Computed values

At the PBEsol on HSE06 geometries level, a silicon monovacancy in zinc-blende Si$_{0.5}$Ge$_{0.5}$ (an ordered alloy, charge +1, spin 1/2, about C3v symmetry, nucleus: Ge with 3 Si at 2.41 Å, with the most spin) (remark: sensitive to the k-mesh; rough, as it's sensitive to the k-mesh; the isotropic part lacks core polarization) shows a ⁷³Ge Fermi contact hyperfine interaction of -145 MHz and a b(⁷³Ge) (hyperfine tensor with A∥ = a + 2b) of -13.6 MHz.
According to DFT-HSE06, a divacancy (V2) in Ge (at the measured lattice, charge -2, spin 1, about C2h symmetry, nucleus: Ge with 4 Ge at 2.45 to 2.51 Å, 4.0 Å from the atom with the most spin, mean of 4 alike) (remark: the ground state is unsure; probably depends on the cell's size; the isotropic part lacks core polarization) has a ⁷³Ge Fermi contact hyperfine interaction of -5.96 MHz and a b(⁷³Ge) (hyperfine tensor with A∥ = a + 2b) of -0.68 MHz.
According to DFT-HSE06, a vacancy of Ge in rutile GeO2 (P42/mnm) (charge 0, spin 1, about Cs symmetry, nucleus: Ge with 6 O at 1.78 to 2.13 Å, 2.83 Å from the atom with the most spin) (remark: a lower, rearranged state exists; the state is in doubt; the ground state is unsure; the isotropic part lacks core polarization) has a ⁷³Ge Fermi contact hyperfine interaction of 0.52 MHz and a b(⁷³Ge) (hyperfine tensor with A∥ = a + 2b) of -0.55 MHz.